DFT results

## non-crystalline InGaZnO$_{4}$, Zn atom (with a share of the trapped electrons; neighbours O at 1.99, 2.00 and 2.18 Å; nearest metal Ga at 2.51 Å; 1.81 Å from the defect) at an O vacancy (charge 0; the missing O was bonded to 1 In, 1 Ga and 2 Zn; nearest metals Ga at 1.7 Å, Zn at 1.8 Å, Zn at 2.3 Å, In at 2.4 Å and Zn at 3.2 Å)
r²SCAN results
remark: a learned potential made the glass
additional s electron count in the atom's sphere compared with its defect-free value: 0.09

## α-quartz SiO2 in P3221, vacancy of O, net spin 1 μB at charge +1 and 0 μB at charge 0, in a metastable form at charge +1
HISS results
remark: one charge is never the lowest (negative U); this method missed its lab check
(+1/0) charge transition level above the VBM: 2.19 eV
(+1/0) charge transition level below the CBM: 6.78 eV